{"compound": "K2PaF7 (potassium heptafluoroprotactinate(V))", "space_group": "C2/c", "method": "DFT (r2SCAN)", "heat of formation [eV atom⁻¹]": -3.77}